First-principles data

Compound, Case, Theory, Remark, Result
gaseous GeCl2, name: germanium dichloride, B2GP-PLYP-D3(BJ)//ωB97X-D3(BJ), -, vertical ionization energy 10.43 eV
gaseous SiHFBr2, name: dibromofluorosilane, ωB97M-V//ωB97X-D3(BJ), -, vertical ionization energy 11.07 eV; adiabatic ionization energy (AIE) 10.57 eV
gaseous AlH2(hmds), name: (bis(trimethylsilyl)amido)dihydridoaluminium, B2GP-PLYP-D3(BJ)//ωB97X-D3(BJ), -, vertical ionization energy 8.91 eV
gaseous TiCl(OMe)3, name: chlorotrimethoxotitanium, r2SCAN-D4//ωB97X-D3(BJ), not checked against measurements, vertical ionization energy 9.46 eV; adiabatic ionization energy (AIE) 9.11 eV; adiabatic electron affinity 0.56 eV; anion vertical electron detachment energy (VEDE) 1.21 eV
gaseous FeOF2, name: difluorooxoiron, r2SCAN-D4//ωB97X-D3(BJ), not checked against measurements, vertical ionization energy 11.38 eV; vertical EA 2.83 eV; anion vertical electron detachment energy (VEDE) 3.73 eV
gaseous SiFI, name: fluoroiodosilylene, PBE0-D3(BJ)//ωB97X-D3(BJ), -, vertical ionization energy 9.52 eV; adiabatic ionization energy (AIE) 9.32 eV
gaseous SiF(NCO), name: fluoro(isocyanato)silicon, PBE0-D3(BJ)//ωB97X-D3(BJ), not checked against measurements, vertical ionization energy 10.11 eV; adiabatic ionization energy (AIE) 9.66 eV; vertical EA 0.71 eV; adiabatic electron affinity 0.92 eV; anion vertical electron detachment energy (VEDE) 1.16 eV
gaseous Zr(SiCl3)Cl3, name: trichloro(trichlorosilyl)zirconium, r2SCAN-D4//ωB97X-D3(BJ), not checked against measurements, vertical ionization energy 9.39 eV; AIE (cation rearranges) 8.66 eV; vertical EA 1.80 eV; adiabatic electron affinity 2.34 eV; anion vertical electron detachment energy (VEDE) 2.71 eV
gaseous RuH4, name: ruthenium tetrahydride, ωB97M-V//ωB97X-D3(BJ), not checked against measurements, vertical ionization energy 8.74 eV; AIE (cation rearranges) 7.77 eV; vertical EA 0.19 eV; adiabatic electron affinity 0.87 eV
gaseous RhOI, name: iodooxorhodium, ωB97M-V//ωB97X-D3(BJ), not checked against measurements; spin-contaminated, vertical ionization energy 9.18 eV
gaseous CCl3Br, name: bromotrichloromethane, r2SCAN-D4//ωB97X-D3(BJ), this method's mean absolute error is over its lab check's limit, vertical ionization energy 10.35 eV
gaseous B(allyl)Me2, name: (allyl)dimethylborane, PBE0-D3(BJ)//ωB97X-D3(BJ), not checked against measurements, vertical ionization energy 9.01 eV; adiabatic ionization energy (AIE) 8.44 eV
gaseous Co(allyl)(CO), name: (allyl)(carbonyl)cobalt, PBE0-D3(BJ)//ωB97X-D3(BJ), not checked against measurements, vertical ionization energy 7.08 eV; adiabatic ionization energy (AIE) 6.92 eV; vertical EA 0.48 eV; adiabatic electron affinity 0.99 eV
gaseous ZnCl(OEt), name: chloro(ethoxo)zinc, B2GP-PLYP-D3(BJ)//ωB97X-D3(BJ), not checked against measurements, vertical ionization energy 10.01 eV; adiabatic ionization energy (AIE) 9.63 eV; adiabatic electron affinity 0.75 eV; anion vertical electron detachment energy (VEDE) 2.12 eV
gaseous BCl(OH), name: chloro(hydroxo)boron, r2SCAN-D4//ωB97X-D3(BJ), not checked against measurements, vertical ionization energy 8.81 eV; adiabatic ionization energy (AIE) 7.20 eV; vertical EA 0.25 eV; adiabatic electron affinity (AEA) with the anion as a loose complex of fragments 1.72 eV; E(neutral) − E(anion) at the optimised anion geometry (weakly bound fragments) 4.19 eV
gaseous Si(OH)2(OEt), name: ethoxodihydroxosilicon, PBE0-D3(BJ)//ωB97X-D3(BJ), not checked against measurements, vertical ionization energy 7.95 eV; adiabatic ionization energy (AIE) 6.45 eV; vertical EA 0.51 eV; adiabatic electron affinity 1.26 eV; anion vertical electron detachment energy (VEDE) 2.22 eV